{"compound": "CoPd₅", "space_group": "Cmmm", "method": "PET-OMat-S (machine-learned potential)", "ΔE_f [eV per atom]": 0.01}